First-principles data

| Crystal | Symmetry | Case | Method | Remark | Result |
|---|---|---|---|---|---|
| RhZn2Ga | P63/mmc | - | GAM | - | D(E) averaged from about 0.2 eV below to about 0.2 eV above E_F 0.476 states/eV per atom |
| NiTa2F12 | P-1 | - | HSE06 | - | theoretical band gap 6.33 eV |
| (111) MnIr3 surface | Pm-3m | film 6.5 angstroms in thickness | r²SCAN | - | magnetic moment 0.82 μB per atom |
| Sc7NiCl12 | R-3 | neutral interstitial Sc, 40-atom host supercell, chemical potentials taken from the elemental phases | r²SCAN | - | ΔE_f 1.27 eV |
| (100) Sc2ZrO surface | Cmmm | film 9.5 angstroms in thickness | MVS | - | theoretical band gap 0.00 eV |
| Ni3In | Pm-3m | Ca substituting for Ni, 1 in 24 | r²SCAN | - | a 3.746 Å; ⟨d_NN⟩ (dopant site, 12-fold coordination) 2.786 Å; ΔV_atom/V_atom 3.876 % |
| (110) Hf3ZrC4 surface | P4/mmm | film 4.6 angstroms in thickness | SevenNet-l3i5 (machine-learned potential) | - | specific surface energy 1.69 J/m2 |
| SbPS4 | C2221 | (110) surface, 5.4 Å film | r²SCAN | - | ionization potential (IP) 6.17 eV |
| (100) YAu3Ga2 surface | C2/m | film 7.6 angstroms in thickness | HSE06 | - | D(E) averaged from about 0.2 eV below to about 0.2 eV above E_F 0.428 states/eV per atom |
| IrN2 | P21/c | substitutional Ag impurity at the Ir site, sublattice concentration 1/16 | HSE06 | doubtful: it includes the strain energy of another functional's geometry | substitution energy 4.29 eV |
| (100) Pt4Ni5 surface | I4/mmm | film 11.7 angstroms in thickness | r²SCAN | - | average nearest-neighbour interatomic distance 2.479 Å; separation of the film's two opposite outermost atomic planes 10.47 Å; shortest nearest-neighbor distance 2.364 Å |
| Ga4AlSb5 | F222 | - | r2SCAN+SOC | - | D(E) averaged from about 0.4 eV below to about 0.4 eV above E_F 0.369 states/eV per atom |
| Zr2PtPdGa2 | P-6m2 | - | MACE-MPA-0 (machine-learned potential) | - | average volume per atom 17.4 Å^3/atom |
| Ga3N2P | R3 | neutral N vacancy (site 2 of 2), 24-atom host supercell, chemical potentials taken from the elemental phases | r2SCAN+D3(BJ)-ATM | - | ΔE_f 2.38 eV |
| RuGa2Al6 | P31m | neutral Al-on-Ga antisite, 27-atom cell, from the pure elements | HSE06 | doubtful: it includes the strain energy of another functional's geometry | ΔE_f 0.22 eV |
| cubic perovskite KCuF3 | - | neutral F vacancy, 40-atom host supercell | LDA | - | D(E) averaged from about 0.4 eV below to about 0.4 eV above E_F 0.329 states/eV per atom |
| LaAuSn | P63mc | (11-20) surface, 7.1 Å film | HSE03 | - | E_vac − E_F 3.82 eV |
| Pt3TaTeSe7 | - | two-dimensional crystal | PBEsol | - | D(E) averaged from about 0.4 eV below to about 0.4 eV above E_F 0.409 states/eV per atom |
| tetragonal BaTiO3 | - | neutral O vacancy (next to 2 Ti), 30-atom host supercell | LDA | doubtful: the moment doesn't fit the electron count, so bands are partly filled on this k-mesh | net spin magnetization integrated over the cell 1.038 μ_B; maximum site-projected spin moment 0.261 μ_B |
| Ca2MgAg3 | P-3m1 | (10-10) surface, 13.0 Å film | BEEF-vdW | - | E_vac − E_F 3.46 eV |
| KLi2NiO2 | I4/mmm | - | HISS | - | magnetic moment 0.17 μB per atom |
| Sn6Se5 | C2/m | - | HSE06 | - | theoretical band gap 0.00 eV |
| VSnSe4 | P-1 | - | rVV10 | doubtful: it relaxed to a cell whose proportions differ from the given one's by over 8% | magnetic moment 0.13 μB per atom |
| CaLaY2Ru | P4/mmm | neutral La vacancy, 30-atom host supercell | HSE06 | - | D(E) averaged from about 0.4 eV below to about 0.4 eV above E_F 0.732 states/eV per atom |